Simulation summary

Crystal & Case & Theory & Remark & Result \\
\hline
Cl-passivated Si(001)-(2×1) with +3.0% biaxial in-plane strain & reaction SiCl2(g) + Cl* → SiCl3* (insertion in a surface bond) at a surface Si atom, 2.51 nm² cell & transition-state theory on ωB97M-V//r2SCAN+rVV10 with a CCSD(T) cluster correction & not checked against measurements & log10 of the rate of crossing the barrier in s⁻¹ (from the gas at 1 Torr, per free site, 400 °C) -0.9; log10 of the rate of crossing the barrier in s⁻¹ (from the gas at 1 Torr, per free site, 600 °C) -0.4; log10 of the rate of crossing the barrier in s⁻¹ (from the gas at 1 Torr, per free site, 800 °C) 0.0; log10 of the rate of crossing the barrier in s⁻¹ (from the gas at 1 Torr, per free site, 1000 °C) 0.3; log10 of the rate constant of crossing the barrier in s⁻¹ (from the adsorbed state, 400 °C) 8.0; log10 of the rate constant of crossing the barrier in s⁻¹ (from the adsorbed state, 600 °C) 8.8 \\
amorphous SiO2 with 4.1 F per nm² & ligand transfer F* + SiCl4 → Cl* + SiFCl3, which hands Cl to a top Si atom (originally bonded to 3 O and 1 F), 1.45 nm² cell & transition-state theory on ωB97M-V//r2SCAN+rVV10 with a CCSD(T) cluster correction & r2SCAN+rVV10 missed its lab check on barriers; one patch of a glass that a learned potential made & log10 of the rate of crossing the barrier in s⁻¹ (from the gas at 1 Torr, per free site, 150 °C) -21.2; log10 of the rate of crossing the barrier in s⁻¹ (from the gas at 1 Torr, per free site, 250 °C) -17.0; log10 of the rate of crossing the barrier in s⁻¹ (from the gas at 1 Torr, per free site, 350 °C) -14.1; log10 of the rate constant of crossing the barrier in s⁻¹ (from the adsorbed state, 150 °C) -16.1; log10 of the rate constant of crossing the barrier in s⁻¹ (from the adsorbed state, 250 °C) -10.8; log10 of the rate constant of crossing the barrier in s⁻¹ (from the adsorbed state, 350 °C) -7.1 \\
Si$_{0.5}$Ge$_{0.5}$(100)-(2×1) slab with every dimer atom bonded to a single H & etch step (*Si)2(*SiH)GeH + H2O(g) → (*Si)(*SiH)GeH(OH) + *SiH (H2O breaking the Ge-Si back bond), at a site where one Ge atom starts bonded to H at 1.54, Si at 2.40, Si at 2.41, Si at 2.44 Å, 1.22 nm² cell & transition-state theory on rev-vdW-DF2//r2SCAN+rVV10 & r2SCAN+rVV10 missed its lab check on barriers; one random arrangement of the alloy & log10 of the rate of crossing the barrier in s⁻¹ (from the gas at 1 Torr, per free site, 25 °C) -22.8; log10 of the rate of crossing the barrier in s⁻¹ (from the gas at 1 Torr, per free site, 250 °C) -12.0; log10 of the rate of crossing the barrier in s⁻¹ (from the gas at 1 Torr, per free site, 600 °C) -6.2; log10 of the rate constant of crossing the barrier in s⁻¹ (from the adsorbed state, 25 °C) -16.1; log10 of the rate constant of crossing the barrier in s⁻¹ (from the adsorbed state, 250 °C) -4.4 \\
otherwise H-covered Ge(001)-2×1 & reaction Si2H6(g) → Si2H5* + H* (dissociative adsorption) at the two atoms of one dimer (bare Ge and bare Ge), 2.56 nm² cell & transition-state theory on rev-vdW-DF2//r2SCAN+rVV10 & r2SCAN+rVV10 missed its lab check on barriers & log10 of the rate of crossing the barrier in s⁻¹ (from the gas at 1 Torr, per free site, 300 °C) -0.1; log10 of the rate of crossing the barrier in s⁻¹ (from the gas at 1 Torr, per free site, 400 °C) 0.2; log10 of the rate of crossing the barrier in s⁻¹ (from the gas at 1 Torr, per free site, 500 °C) 0.4; log10 of the rate constant of crossing the barrier in s⁻¹ (from the adsorbed state, 300 °C) 7.0; log10 of the rate constant of crossing the barrier in s⁻¹ (from the adsorbed state, 400 °C) 7.7; log10 of the rate constant of crossing the barrier in s⁻¹ (from the adsorbed state, 500 °C) 8.3 \\
4H-SiC(0001) with one OH bonded to every surface silicon atom & etch step (*C)3Si(OH) + HF(g) → (*C)2SiF(OH) + *CH (HF breaking the Si-C back bond), 0.98 nm² cell & transition-state theory on rev-vdW-DF2//r2SCAN+rVV10 & r2SCAN+rVV10 missed its lab check on barriers; on the hexagonally stacked one of this polytype's two terraces & log10 of the rate of crossing the barrier in s⁻¹ (from the gas at 1 Torr, per free site, 25 °C) -46.9; log10 of the rate of crossing the barrier in s⁻¹ (from the gas at 1 Torr, per free site, 250 °C) -25.8; log10 of the rate of crossing the barrier in s⁻¹ (from the gas at 1 Torr, per free site, 600 °C) -14.5; log10 of the rate constant of crossing the barrier in s⁻¹ (from the adsorbed state, 25 °C) -44.3; log10 of the rate constant of crossing the barrier in s⁻¹ (from the adsorbed state, 250 °C) -20.0; log10 of the rate constant of crossing the barrier in s⁻¹ (from the adsorbed state, 600 °C) -7.0 \\